α-Al2O3, Zn–Zr complex (Zn_Al–Zr_Al), charge +1, spin 1/2, about C1 symmetry, nucleus: Al with 6 O at 1.85 to 1.96 Å, 1.93 Å from the atom with the most spin | PBEsol on HSE06 geometries | quadrupole coupling eQVzz/h of ²⁷Al 2.98 MHz | net spin on the atom (in its Voronoi cell) -0.003 electrons
2H-AlN, Ge–H complex (Ge_Al–H_i), charge +1, spin 1/2, about Cs symmetry, nucleus: Al with 4 N at 1.88 to 1.96 Å and 1 H at 1.99 Å, 1.99 Å from the atom with the most spin, mean of 2 alike | PBEsol on HSE06 geometries (remark: this charge is never the stable one) | quadrupole coupling eQVzz/h of ²⁷Al 6.28 MHz | net spin on the atom (in its Voronoi cell) 0.008 electrons